{"formula": "MoNi6Al", "sg": "Fm-3m, No. 225", "xc": "r²SCAN", "maximum local magnetic moment [μ_B]": 0.44, "magnetization [T]": 0.12, "Fermi-level spin polarization magnitude [%]": 52, "energy of the lowest non-ferromagnetic order relative to the ferromagnetic state [meV per magnetic atom]": 15}
{"formula": "Rb2AuSb", "sg": "Cmcm", "xc": "HSE06", "computed lowest direct bandgap [eV]": 1.67}